Computed values

Task: estimate the MACE-MPA-0 (machine-learned potential) result for trigonal HfZrGeO₆ (P3m1).
Answer: frequency of the lowest Γ-point optical mode (negative values denote imaginary frequencies) -108.7 1/cm